DFT results

r2SCAN on HSE06 geometries gives a technetium atom occupying a germanium lattice site in rutile GeO2 in P42/mnm (charge 0, spin 3/2, about D2h symmetry, nucleus: Ge with 6 O at 1.88 to 1.90 Å, 3.45 Å from the atom with the most spin, mean of 4 alike) an e²qQ/h of ⁷³Ge of 14.6 MHz and a Voronoi spin population of the atom of 0.004 electrons.
r2SCAN+rVV10 predicts that the etch step (*Si)(*SiF)2SiF + H2O(g) → (*Si)(*SiF)2Si(OH) + HF(g) (H2O replacing F) on Si(110) surface with each topmost Si atom bonded to one F atom (supercell cross-section 1.25 nm²) has a final-state length of the newly formed Si–O bond of 1.64 Å.
HSE06 ΔSCF on r2SCAN+rVV10 geometries predicts that a C atom (in C9H21O6Ti; bonded to 3 H and C; one of 6 alike) of the adsorbed product of the step O-Ti(OiPr)3* + O3 → O-Ti(OiPr)2(OCMe2-OOOH)* (earlier: Ti(OiPr)4 binds at O-H and loses OiPr as iPrOH) on hydroxylated anatase TiO2(001) surface (4.7 terminal OH/nm²) (0.78 nm⁻² coverage) (remark: not checked against measurements; the real surface's full reconstruction is left out; the product may have lower forms) has a core-level C 1s binding-energy shift (relative to C bonded to 3 H and C in gaseous Ti(OiPr)4) of -0.22 eV.
BEEF-vdW on rev-vdW-DF2 geometries gives an ordered monolayer of the carboxylic acid C12H25NO2 (R-COOH → RCOO* + H*, R = 11-aminoundecyl, H* on a surface anion) on bare monoclinic ZrO2(-111) (remark: this kind of calculation missed its lab check) a most favorable packing density by energy per molecule (2.25 or 4.51) of 2.25 molecules/nm².